Simulation summary

CW (space group P6̄m2), suspended 0.6 nm diameter [21̄1̄0]-oriented nanowire, 8-atom W₄C₄ repeat unit
functional: DFT (r2SCAN)
remark: not checked against measurements
energy per atom relative to the bulk crystal at 0 K: 1.735 eV per atom
excess energy normalized by the nominal surface area at 0 K: 4.02 J m⁻²

Al₃Sc (space group Pm3̄m), self-supporting film (orientation (111), thickness 1.89 nm), 8 monolayers
functional: RPBE on rescaled r2SCAN geometries
remark: not checked against measurements
energy per atom relative to the bulk crystal at 0 K: 0.127 eV per atom
excess energy normalized by the nominal surface area at 0 K: 1.10 J m⁻²